First-principles data

Calculations on a free-standing 1.3 nm diameter [001] nanowire of Hf1 Si2 (space group Cmcm, orthorhombic) (30 atoms per repeat, as Hf10Si20, 300 K, current along the wire) with r2SCAN meta-GGA (remark: not checked against measurements) yield a ballistic conductance at E − EF = -0.2 eV of 4.95 G₀, a ballistic conductance at E − EF = -0.1 eV of 4.29 G₀, a ballistic conductance at E − EF = +0.1 eV of 5.94 G₀ and a ballistic conductance at E − EF = +0.2 eV of 8.03 G₀.